ZrPdSi in Pnma, No. 62
functional: DFT-PBEsol
volume per atom: 16.1 Å3/atom

TaNb3Co2Si4 in C2, No. 5
functional: DFT (r2SCAN)
volume per atom: 14.0 Å3/atom